Calculated properties

Within DFT-r2SCAN, Ti$_4$RuHg (P4/mmm) is found to have an elongation of the equilibrium crystal habit of 1, a flatness of the Wulff construction of 1.26, a Wulff area ratio A$_{hkl}$/A$_{total}$ for the dominant form of 24.7 %, an average surface energy γ$_{avg}$ of the Wulff particle of 1.83 J/m², an energy of formation for a particle 5 nanometres in size of -0.099 eV atom⁻¹ and a sphericity Ψ of the equilibrium particle shape of 0.94.
Within r2SCAN+rVV10, Cs$_2$In$_7$Sb (P$\bar{4}$m2) is found to have an elongation of the equilibrium crystal habit of 1.1, a flatness of the Wulff construction of 1, a Wulff area ratio A$_{hkl}$/A$_{total}$ for the dominant form of 42 %, an average surface energy γ$_{avg}$ of the Wulff particle of 0.51 J/m², an energy of formation for a particle 5 nanometres in size of -0.128 eV atom⁻¹ and a sphericity Ψ of the equilibrium particle shape of 0.96.
TiTa$_2$AlC$_2$ (P6$_3$/mmc) was studied in DFT-r2SCAN, where its elongation of the equilibrium crystal habit equals 1.23, its flatness of the Wulff construction equals 1, its Wulff area ratio A$_{hkl}$/A$_{total}$ for the dominant form equals 47 %, its average surface energy γ$_{avg}$ of the Wulff particle equals 2.486 J/m², its energy of formation for a particle 5 nanometres in size equals -0.509 eV atom⁻¹ and its sphericity Ψ of the equilibrium particle shape equals 0.92.
Sc$_2$InC MAX phase was studied in DFT-r2SCAN, where its elongation of the equilibrium crystal habit equals 1.2, its flatness of the Wulff construction equals 1, its Wulff area ratio A$_{hkl}$/A$_{total}$ for the dominant form equals 40 %, its average surface energy γ$_{avg}$ of the Wulff particle equals 1.30 J/m², its energy of formation for a particle 5 nanometres in size equals -0.483 eV atom⁻¹ and its sphericity Ψ of the equilibrium particle shape equals 0.92.
Within r2SCAN+rVV10, thallium bismuth telluride (R$\bar{3}$m) is found to have an elongation of the equilibrium crystal habit of 1, a flatness of the Wulff construction of 1.2, a Wulff area ratio A$_{hkl}$/A$_{total}$ for the dominant form of 41 %, an average surface energy γ$_{avg}$ of the Wulff particle of 0.37 J/m², an energy of formation for a particle 5 nanometres in size of -0.243 eV atom⁻¹ and a sphericity Ψ of the equilibrium particle shape of 0.93.
Within r2SCAN+rVV10, Li$_2$BaS$_2$ (I4/mmm) is found to have an elongation of the equilibrium crystal habit of 1, a flatness of the Wulff construction of 1.18, an average surface energy γ$_{avg}$ of the Wulff particle of 0.622 J/m², an energy of formation for a particle 5 nanometres in size of -1.767 eV atom⁻¹ and a sphericity Ψ of the equilibrium particle shape of 0.89.
Within DFT-r2SCAN, Ti$_4$InC$_2$ (Cmcm) is found to have an elongation of the equilibrium crystal habit of 1.05, a flatness of the Wulff construction of 1.002, a Wulff area ratio A$_{hkl}$/A$_{total}$ for the dominant form of 40 %, an average surface energy γ$_{avg}$ of the Wulff particle of 1.87 J/m², an energy of formation for a particle 5 nanometres in size of -0.441 eV atom⁻¹ and a sphericity Ψ of the equilibrium particle shape of 0.91.
Within DFT-r2SCAN, GdNiBi (F$\bar{4}$3m) is found to have an elongation of the equilibrium crystal habit of 1, a flatness of the Wulff construction of 1, a Wulff area ratio A$_{hkl}$/A$_{total}$ for the dominant form of 59 %, an average surface energy γ$_{avg}$ of the Wulff particle of 1.163 J/m², an energy of formation for a particle 5 nanometres in size of -0.512 eV atom⁻¹ and a sphericity Ψ of the equilibrium particle shape of 0.94.
Within DFT-r2SCAN, Ba3SrO4 (Pm-3m) is found to have an elongation of the equilibrium crystal habit of 1, a flatness of the Wulff construction of 1, a Wulff area ratio A$_{hkl}$/A$_{total}$ for the dominant form of 100 %, an average surface energy γ$_{avg}$ of the Wulff particle of 0.41 J/m², an energy of formation for a particle 5 nanometres in size of -2.700 eV atom⁻¹ and a sphericity Ψ of the equilibrium particle shape of 0.806.
CaRhIn$_2$ (Pnma) was studied in DFT-r2SCAN, where its elongation of the equilibrium crystal habit equals 1.04, its flatness of the Wulff construction equals 1.14, its Wulff area ratio A$_{hkl}$/A$_{total}$ for the dominant form equals 23 %, its average surface energy γ$_{avg}$ of the Wulff particle equals 0.99 J/m², its energy of formation for a particle 5 nanometres in size equals -0.462 eV atom⁻¹ and its sphericity Ψ of the equilibrium particle shape equals 0.97.
Bi4Te2S (R-3m) was studied in r2SCAN+D4, where its elongation of the equilibrium crystal habit equals 1, its flatness of the Wulff construction equals 2.77, its Wulff area ratio A$_{hkl}$/A$_{total}$ for the dominant form equals 54 %, its average surface energy γ$_{avg}$ of the Wulff particle equals 0.31 J/m² and its energy of formation for a particle 5 nanometres in size equals -0.134 eV atom⁻¹.
Within DFT-r2SCAN, Sc$_2$O$_2$Te (I4/mmm) is found to have an elongation of the equilibrium crystal habit of 1 and a contribution of {001} to the surface area of the equilibrium crystal shape (ECS) of 20 %.
Within DFT-r2SCAN, CrIrO$_4$ (Cmmm) is found to have an elongation of the equilibrium crystal habit of 1.11, a flatness of the Wulff construction of 1.38, a Wulff area ratio A$_{hkl}$/A$_{total}$ for the dominant form of 44 %, an average surface energy γ$_{avg}$ of the Wulff particle of 1.639 J/m², an energy of formation for a particle 5 nanometres in size of -1.439 eV atom⁻¹ and a sphericity Ψ of the equilibrium particle shape of 0.90.
Within DFT-r2SCAN, orthorhombic MnFeP is found to have an elongation of the equilibrium crystal habit of 1.06, a flatness of the Wulff construction of 1.01, a Wulff area ratio A$_{hkl}$/A$_{total}$ for the dominant form of 47 %, an average surface energy γ$_{avg}$ of the Wulff particle of 1.66 J/m², an energy of formation for a particle 5 nanometres in size of -0.348 eV atom⁻¹ and a sphericity Ψ of the equilibrium particle shape of 0.95.
Cd2UO5 (C2/c) was studied in DFT-r2SCAN, where its elongation of the equilibrium crystal habit equals 1.07, its flatness of the Wulff construction equals 1, its Wulff area ratio A$_{hkl}$/A$_{total}$ for the dominant form equals 49 %, its average surface energy γ$_{avg}$ of the Wulff particle equals 0.732 J/m², its energy of formation for a particle 5 nanometres in size equals -2.193 eV atom⁻¹ and its sphericity Ψ of the equilibrium particle shape equals 0.88.
TmIrO$_4$ (P2$_1$/c) was studied in DFT-r2SCAN, where its elongation of the equilibrium crystal habit equals 1.09, its flatness of the Wulff construction equals 1.12, its Wulff area ratio A$_{hkl}$/A$_{total}$ for the dominant form equals 17 %, its average surface energy γ$_{avg}$ of the Wulff particle equals 1.37 J/m², its energy of formation for a particle 5 nanometres in size equals -2.029 eV atom⁻¹ and its sphericity Ψ of the equilibrium particle shape equals 0.93.
Ti$_3$Ta$_3$N (Fd$\bar{3}$m) was studied in DFT-r2SCAN, where its elongation of the equilibrium crystal habit equals 1, its flatness of the Wulff construction equals 1, its average surface energy γ$_{avg}$ of the Wulff particle equals 1.73 J/m², its energy of formation for a particle 5 nanometres in size equals -0.099 eV atom⁻¹ and its sphericity Ψ of the equilibrium particle shape equals 0.97.
Tl2Mn2O7 (Fd-3m) was studied in DFT-r2SCAN, where its elongation of the equilibrium crystal habit equals 1, its flatness of the Wulff construction equals 1, its average surface energy γ$_{avg}$ of the Wulff particle equals 1.186 J/m², its energy of formation for a particle 5 nanometres in size equals -1.371 eV atom⁻¹ and its sphericity Ψ of the equilibrium particle shape equals 0.97.
RbNaZnP2O7 (P21/c) was studied in DFT-r2SCAN, where its elongation of the equilibrium crystal habit equals 1.47, its flatness of the Wulff construction equals 1.04, its Wulff area ratio A$_{hkl}$/A$_{total}$ for the dominant form equals 28 %, its average surface energy γ$_{avg}$ of the Wulff particle equals 0.556 J/m², its energy of formation for a particle 5 nanometres in size equals -2.305 eV atom⁻¹ and its sphericity Ψ of the equilibrium particle shape equals 0.90.
CaPt2Zn2 (I4/mmm) was studied in r2SCAN+rVV10, where its elongation of the equilibrium crystal habit equals 1.23, its flatness of the Wulff construction equals 1, its average surface energy γ$_{avg}$ of the Wulff particle equals 1.403 J/m², its energy of formation for a particle 5 nanometres in size equals -0.530 eV atom⁻¹ and its sphericity Ψ of the equilibrium particle shape equals 0.94.
Within DFT-r2SCAN, La$_3$Sn (Pm$\bar{3}$m) is found to have an elongation of the equilibrium crystal habit of 1, a flatness of the Wulff construction of 1, a Wulff area ratio A$_{hkl}$/A$_{total}$ for the dominant form of 50 %, an average surface energy γ$_{avg}$ of the Wulff particle of 0.799 J/m², an energy of formation for a particle 5 nanometres in size of -0.356 eV atom⁻¹ and a sphericity Ψ of the equilibrium particle shape of 0.96.
Within DFT-r2SCAN, La$_2$Sc$_2$O (P4/mmm) is found to have an elongation of the equilibrium crystal habit of 1.05, a flatness of the Wulff construction of 1, a Wulff area ratio A$_{hkl}$/A$_{total}$ for the dominant form of 29 %, an average surface energy γ$_{avg}$ of the Wulff particle of 1.18 J/m², an energy of formation for a particle 5 nanometres in size of -1.060 eV atom⁻¹ and a sphericity Ψ of the equilibrium particle shape of 0.95.
Within r2SCAN+rVV10, BeGeP2 (I-42d) is found to have an elongation of the equilibrium crystal habit of 1.04, a flatness of the Wulff construction of 1, a Wulff area ratio A$_{hkl}$/A$_{total}$ for the dominant form of 29 %, an average surface energy γ$_{avg}$ of the Wulff particle of 1.34 J/m², an energy of formation for a particle 5 nanometres in size of -0.161 eV atom⁻¹ and a sphericity Ψ of the equilibrium particle shape of 0.96.
Gd$_3$SbO$_7$ (Cmcm) was studied in DFT-r2SCAN, where its elongation of the equilibrium crystal habit equals 1.19, its flatness of the Wulff construction equals 1.12, its Wulff area ratio A$_{hkl}$/A$_{total}$ for the dominant form equals 56 %, its average surface energy γ$_{avg}$ of the Wulff particle equals 1.182 J/m², its energy of formation for a particle 5 nanometres in size equals -3.017 eV atom⁻¹ and its sphericity Ψ of the equilibrium particle shape equals 0.87.